{"compound": "Sc₂GeSe₅", "space_group": "C2/m", "method": "r²SCAN+rVV10", "cell volume per atom [A^3/atom]": 25}